Calculations on a surface Ru atom (bonded to 9 Ru, and to Ru of the adsorbate; level with the adsorbate-free surface's top heavy atom; one of 2 alike) beside reacted (benzene)(1,3-cyclohexadiene)ruthenium (split into C12H13Ru (on Ru) and H (on Ru)) on clean Ru(0001) (coverage 0.99 × 10¹⁴ cm⁻²) with r2SCAN+rVV10 (remark: other products may be lower) yield a minimum Ru–Ru bond length of 2.57 Å, a longest Ru–Ru bond of 2.75 Å and a Ru–Ru_ads bond length of 2.92 Å.